Calculations on interstitial Ni in diamond cubic Si (space group Fd-3m) (neutral, 1e20 defects/cm³) with HSE06 (partly with r²SCAN force constants) + T-matrix and Boltzmann transport (remark: the same calculation in r2SCAN missed its lab check; rough, as an atom is too loosely held to be harmonic) yield a κ_L at 200 K of 114 W/m-K, a κ_L at 400 K of 64.8 W/m-K and a κ_L at 600 K of 46.4 W/m-K.

Calculations on an isolated pair of neutral O and Xe atoms (lowest electronic state found, classical scattering by the repulsive part of the potential, by centre-of-mass energy) with scalar-relativistic Hartree-Fock (remark: not checked against measurements) yield an elastic momentum-transfer cross section Q_m at 100 eV of 3.22 Å², an elastic momentum-transfer cross section Q_m at 300 eV of 1.95 Å², an elastic momentum-transfer cross section Q_m at 1000 eV of 0.936 Å² and an elastic momentum-transfer cross section Q_m at 3000 eV of 0.426 Å².

With B3LYP-D4/C-PCM, we obtain for the intermediate species in Ge–Si bond rupture via HF attack on GeH(SiH3)F-SiH3 (a molecular model of SiGe) in aqueous medium (3 further explicit waters, etchant at 1 mol/L, associative path; at this point: adduct) an internuclear distance of the scissile Ge–Si bond to the leaving group of 2.391 Å.

With PBEsol, we obtain for Sc- and Ta-codoped o-HfO2 (Pca2₁), Sc at 12.5% and Ta at 12.5% of the cation sublattice (stress-free, one Hf24Sc4Ta4O64 SQS, monodomain, 1 = long axis, 3 = polarization direction with fluorite as the nonpolar reference) (remark: not checked against measurements) an elastic modulus C11 of 371 GPa, an elastic modulus C22 of 389 GPa, an elastic modulus C33 of 380 GPa, an elastic modulus C23 of 127 GPa, an elastic modulus C13 of 108 GPa and an elastic modulus C12 of 143 GPa.

Calculations on the reaction dmap* → CH3N(CH3)CH2C(CH3)O* + H* on Ni/Si-terminated NiSi(010) (axes b < a < c) (dmap: 1-dimethylamino-2-propoxide) with optB88-vdW//rev-vdW-DF2 (remark: not checked against measurements) yield a surface reaction energy ΔE, each adsorbate in its own cell of -0.26 eV.

With r²SCAN+rVV10, we obtain for MoOF4 adsorbed on a full inhibitor layer of (dimethylamino)trimethylsilane (bound by SiMe3(NMe2) + H* → SiC3H9* + C2H7N; 2.8 per nm²) on amorphous SiO2 surface with an OH density of 4.1 nm⁻² (simulation cell cross-section 1.45 nm²) (remark: not checked against measurements; one patch of a glass that a learned potential made; the slab has a lower form) an adsorption energy for molecular (undissociated) adsorption, negative if favorable of -0.51 eV.

Calculations on hydrogen segregated at the Mo(110)∥Ti(0001) coincidence interface (1.05 nm² of interface per solute atom, supercell with 15:14 surface cells, rotation angle 0.4°, in-plane strains in Ti of 1.4% and -0.6%) with PBEsol (remark: the same calculation in r2SCAN missed its lab check; an idealized interface, with no sites tried inside the Ti; the partner has distorted) yield a Rice-Wang strengthening energy per solute atom (positive = strengthening, negative = embrittling), solute remaining on the Ti surface of -0.41 eV.

With a mean-field microkinetic model on r²SCAN+rVV10//rev-vdW-DF2 (worse than guessing on published processes), we obtain for thermal ALD of IrAl on Al/Ir-terminated IrAl(110) from IrCl(CO)3, then AlH(CH3)2 (doses: 10 Pa for 2 s then 100 Pa for 10 s, with 5 s purges) (remark: this model missed its lab check; growth from the precursor alone may be false; the model has no sink for the precursor's carbon, so any that stays limits growth; saturation is unsure, as dense layers rebuild the surface; no growth of IrAl, with solid C favoured; that may be false, as this functional puts deposition too far uphill; not yet steady) a net Al atom uptake per ALD cycle at 100 °C of 0.072 atoms/nm² and a net Ir atom uptake per ALD cycle at 100 °C of 0.072 atoms/nm².

With r²SCAN, we obtain for an O atom (bonded to 1 In, 1 Ga and 1 Zn; 3.39 Å from the defect) at an O vacancy holding one H (charge -1; as H on metal; the missing O was bonded to 3 In and 1 Ga; nearest metals Ga at 1.5 Å, Zn at 1.9 Å, Ga at 2.2 Å, Zn at 3.2 Å and Ga at 3.3 Å) in non-crystalline InGaZnO4 (remark: not checked against measurements; a learned potential made the glass; metals trap two of the electrons, and in HSE06 such forms are almost never as stable as charge +1; without the cell's charged background, about 0.2 eV higher per unit of positive charge; with the core hole its sign may differ) an O 1s binding energy shift in the initial-state approximation, relative to the O mean in the pristine film of -0.23 eV and an O 1s BE shift (initial state only, same atom, defective minus pristine) of -0.09 eV.

With HSE06, we obtain for an interstitial tantalum atom in monoclinic HfO2 (space group P2_1/c, no. 14) (spin-polarized, total moment 1 μB at charge state +2 and 0 μB at charge state +1) (remark: such values missed their lab check) a photoluminescence linewidth at 0 K for recombination of a conduction-band electron with the defect in charge state +2 of 0.43 eV.

Calculations on [Fe(C6H5N3)(H2O)5]³⁺(aq) (octahedral, sextet, ligand bound by 1 ring N, protonated at ring N; ligand, in any protonation state: benzotriazole) with B3LYP-D4/C-PCM with no outer waters yield a max. harmonic vib. freq. of 3799 cm-1.

Calculations on the reaction La* + Hhfac(g) → La(hfac)* + H* (on O) at a top La atom (originally bonded to 6 O) on unfunctionalized hexagonal La2O3(0001) (1.20 nm^2 surface supercell) with rev-vdW-DF2//r²SCAN+rVV10 (remark: not checked against measurements) yield a ligand-uptake reaction energy of -1.91 eV.